AlMe3/Si(111):Cl with one Cl on every top Si atom, coverage 0.87 per nm², reacted: split into AlC2H6Cl (with Cl from the surface, unbound) and CH3 (on Si), 1 Al-C bond opened by r²SCAN+rVV10 (remark: not checked against measurements; counts from the monomer, though the vapour can be largely dimers; other products may be lower) -> adsorption energy of the reacted state relative to the gas-phase molecule (negative if exothermic) -1.47 eV
CF3COOH adsorbed on amorphous SiO2 (OSiMe3: 2.1 nm⁻², OH: 2.1 nm⁻²), coverage 0.69 per nm², reacted: C3H4O2F3 (with CH3 from the surface, on Si) by r²SCAN+rVV10 (remark: not checked against measurements; one small patch, and a learned potential made the glass; the surface is metastable, as it has a lower form; other products may be lower) -> adsorption energy of the reacted state relative to the gas-phase molecule (negative if exothermic) -1.72 eV